Computed values

- Ag2S3Si [P21/c, no. 14], +3% [010] uniaxial strain: PBEsol reciprocal of the direction-averaged inverse hole effective mass 2.029 m_0, strain-induced change in total energy 2.369 meV per atom, uniaxial stress (+ tensile, − compressive) 1.228 GPa
- HgMg2SSe2 [Cmc21, no. 36]: r2SCAN reciprocal of the direction-averaged inverse hole effective mass 0.510 m_0
- Ca4Bi2O [I4/mmm]: vdW-DF-C09 reciprocal of the direction-averaged inverse hole effective mass 0.184 m_0
- Ba2PbTe3 [P-3m1, no. 164], +2% (0001) biaxial strain: TPSS reciprocal of the direction-averaged inverse hole effective mass 1.781 m_0